Task: estimate the r2SCAN meta-GGA result for NiRh2Pt6 (space group C2/m).
Answer: field gradient Vzz (Ni) -3.91 ×10²¹ V/m², field gradient's asymmetry (Ni) 0.98, quadrupole coupling size (Ni) 15.3 MHz, highest NQR line (Ni) 8.80 MHz, field gradient Vzz (Rh) -1.09 ×10²¹ V/m² and field gradient's asymmetry (Rh) 0.15